First-principles data

When Cr2AlB [P63/mmc] (-1.6% uniaxial strain along [11-20]) is calculated with optB86b-vdW, the D(E) averaged from about 0.2 eV below to about 0.2 eV above E_F is 0.892 states/eV per atom. We ran HSE06 hybrid DFT on monoclinic V2Au [C2/m] and found that its lowest zone-centre optic mode frequency (negative when imaginary) is 95.34 cm^-1.